compound	symmetry	method	theoretical energy band gap [eV]
monoclinic BaAg$_2$TiF$_8$	P2/m, No. 10	HSE06	3.73